DFT-r2SCAN predicts that hafnium on the germanium site complexed with phosphorus on the germanium site in alpha-quartz GeO2 (space group P3_121) (charge +1, C1 symmetry, local vibrational mode: the 5th highest of 9, in a phonon gap) has an angle between the c axis and the displacement of the defect P atom of 81 deg.